Simulation summary

formula, symmetry, functional, result
τ-H2O8P2Zr, -, HSE06, calculated least direct gap 6.44 eV; calculated band gap with spin-orbit coupling 6.41 eV
Br6ClSV3, "Cm, #8", r²SCAN+U+rVV10, calculated least direct gap 1.00 eV
C10H12N2O3S, "P-1, #2", HSE06, calculated least direct gap 2.84 eV; calculated band gap with spin-orbit coupling 2.81 eV
Br4Cl2NbRb2, "I4/mmm, #139", HSE06, calculated least direct gap 1.62 eV